First-principles data

1. Ga$_5$AgSc$_6$ (space group No. 65): r2SCAN meta-GGA volume 18.9 Å³ per atom